When the reaction Zn-O + HCl → Zn-Cl + H-O of one molecule with one Zn-O bond in ZnSnO3 glass (Zn–O scission at a site chosen as representative, 1.93 Å bond, target Zn bound to 4 O, leaving-group O shared by 3 Zn and 1 Sn at 110°, 119° and 126° to the cleaved bond) is calculated with rev-vdW-DF2 on r²SCAN+rVV10 geometries (remark: the same calculation in r2SCAN+rVV10 missed its lab check on reaction energies; a learned potential made the glass; other bonds change too; the search is unsure in glasses with a metal; the molecule falls apart with no barrier; the attacked bond doesn't fully break; the energy may include a settling of the glass), the energy of reaction from the separated gas molecule and glass, negative when energetically favored is 0.81 eV.
When an O atom (bonded to 3 Ga; 2.87 Å from the defect) at an O vacancy (charge 0; the missing O was bonded to 3 Ga; nearest metals Ga at 1.5 Å, Ga at 1.6 Å, Ga at 2.2 Å, Ga at 3.1 Å and Zn at 3.5 Å) in amorphous Ga-Zn oxide (Ga:Zn = 5:1) is calculated with LAK on r²SCAN geometries (remark: such values missed their lab check; a learned potential made the glass), the ¹⁷O quadrupole coupling constant (C_Q) is 4.99 MHz.
When an isolated 1.6 nm thick (110) slab of Ta2Si in I4/mcm (15 atomic planes, both surfaces ending in Ta 0.75 Å above the adjacent Si plane as cut) is calculated with r²SCAN (remark: not checked against measurements), the excess energy with respect to bulk at 0 K with diamond-cubic silicon as the reference for surplus atoms is 0.261 eV atom⁻¹ and the surface energy per nominal area at 0 K (excess atoms referenced to diamond-cubic Si) is 2.08 J/m^2.
When one impact of a neutral 50 eV Ar atom on Si3N4 (amorphous, rearranged, with NH2 and NH) (angle of incidence 75° (normal = 0°), 0.93 Å from H 0.8 Å below the top and 1.55 Å from N 1.4 Å below the top, 0 K, depth below the topmost host atom, negative for positions above it) is calculated with r²SCAN molecular dynamics (remark: one trajectory, not a mean; a learned potential made the glass), the projectile nearest-neighbour distance after 22.6 fs is 1.92 Å, the projectile nearest-neighbour distance after 27.2 fs is 2.18 Å, the projectile nearest-neighbour distance after 54.4 fs is 3.15 Å, the projectile nearest-neighbour distance after 81.6 fs is 2.03 Å, the projectile nearest-neighbour distance after 108.7 fs is 2.21 Å and the projectile nearest-neighbour distance after 135.8 fs is 3.32 Å.